DFT results

scandium zirconium nitride Sc3ZrN4 (space group Cmmm) / r2SCAN meta-GGA / mass density: 5.08 g/cm3 / signed distance to the hull of all other phases (positive above): -1 meV per atom / E_coh per atom: 6.77 eV atom⁻¹ / DOS at EF: 0.15 per eV per atom
niobium molybdenum technetium sulfide NbMoTcS6 (space group P1), temperature: 300 / r2SCAN+rVV10 / average lattice thermal conductivity κL at 300 K without isotope scattering (Boltzmann transport equation, r2SCAN): 55.94 W m⁻¹ K⁻¹ / four-phonon scattering fraction for heat-carrying modes at 300 K from the Boltzmann transport equation with r2SCAN: 2.0 % / mean free path above which phonons carry half of the heat at 300 K (Boltzmann transport, r²SCAN): 143.1 nm
ScTl2Li2CsF8 (space group P-3m1) / r2SCAN meta-GGA / electronic contribution to the dielectric constant: 2.62 / lowest Γ-point optical vibrational wavenumber: -14 cm^-1 / highest Γ-point phonon frequency including LO–TO splitting: 613 cm^-1
lithium barium iron arsenide Li2Ba3Fe4As6 (space group C2/m) / r2SCAN meta-GGA / E_f: -0.72 eV atom⁻¹